1. yttrium gold nitride (Y3AuN) (No. 221): r2SCAN site moments (Y) 0.07 μB, site moments (Au) 0.10 μB
2. HfLiSbS4 (No. 74): r2SCAN shifted to the HSE06 gap computed onset above band gap 0.82 eV, onset of direct absorption at 10 per μm 2.28 eV, direct absorption at 589 nm 2.4 per μm, efficiency of an ideal solar cell 0.5 μm thick by direct absorption 13.4 %